{"formula": "B at the Σ5 symmetric tilt GB in bcc W with boundary plane (310) and tilt axis [001]", "case": "interstitial solute, 3.15×10¹⁴ atoms/cm²", "xc": "PBEsol + Landauer transport", "remark": "the same calculation in r2SCAN missed its lab check on pure metals' clean boundaries; the solute changed the boundary's structure; may not be converged", "specific resistance added to the clean boundary's [fΩ m²]": 0.31, "specific resistance [fΩ m²]": 1.34, "mean electron reflection probability [%]": 56.0, "Landauer conductance per area [×10¹⁵ S/m²]": 0.4188}
{"formula": "tungsten replacing ruthenium at a Σ9 (221)/[1-10] symmetrical tilt grain boundary in RuAl with the CsCl structure", "case": "areal solute density 3.75 atoms/nm²", "xc": "PBEsol + Landauer transport", "remark": "the same calculation in r2SCAN missed its lab check on pure metals' clean boundaries; may not be converged", "specific resistance added to the clean boundary's [fΩ m²]": 0.855, "specific resistance [fΩ m²]": 1.67, "mean electron reflection probability [%]": 69.8, "Landauer conductance per area [×10¹⁵ S/m²]": 0.4168}
{"formula": "Sn at the Σ3 (111)[1-10] symmetric tilt grain boundary (coherent twin) in fcc Ir", "case": "substituting for Ir, 3.12 solute atoms per nm²", "xc": "PBEsol + Landauer transport", "remark": "the same calculation in r2SCAN missed its lab check on pure metals' clean boundaries; may not be converged", "specific resistance added to the clean boundary's [fΩ m²]": 0.252, "specific resistance [fΩ m²]": 0.349, "mean electron reflection probability [%]": 40.0, "Landauer conductance per area [×10¹⁵ S/m²]": 1.147}
{"formula": "Ta impurity at the Σ27 (115)/[1-10] symmetric tilt grain boundary in fcc Cu", "case": "substitutional solute on the Cu site, 1.0 atoms nm⁻²", "xc": "r2SCAN + Landauer transport", "remark": "this method missed its lab check on pure metals' clean boundaries; may depend on the cell's size; may not be converged; the boundary changed form in its last relaxation", "specific resistance added to the clean boundary's [fΩ m²]": 0.221, "specific resistance [fΩ m²]": 0.342, "mean electron reflection probability [%]": 27.9, "Landauer conductance per area [×10¹⁵ S/m²]": 0.8146}
{"formula": "manganese at the Σ11 [1-10](332) symmetrical tilt grain boundary in body-centered cubic molybdenum", "case": "substitutional solute on the Mo site, 1.07 atoms nm⁻²", "xc": "r2SCAN + Landauer transport", "remark": "this method missed its lab check on pure metals' clean boundaries; what a magnetic solute adds depends strongly on the functional; the functionals differ on the solute's moment; may not be converged", "specific resistance added to the clean boundary's [fΩ m²]": -0.046, "specific resistance [fΩ m²]": 0.869, "mean electron reflection probability [%]": 51.1, "Landauer conductance per area [×10¹⁵ S/m²]": 0.5885}